{"formula": "orthorhombic YF3", "sg": "Pnma, no. 62", "case": "Br incorporated on the F sublattice, site 4c, coordination 3 Y + 8 F, d_mean = 2.63 Å", "xc": "r2SCAN", "Q_Bader(Br), q = +4 [e]": 1.54, "Q_Bader(Br), q = +2 [e]": 0.50, "Q_Bader(Br), q = +1 [e]": -0.03, "Q_Bader(Br), q = 0 [e]": -0.60, "Q_Bader(Br), q = -3 [e]": -0.64, "Q_Bader(Br), q = -4 [e]": -0.65}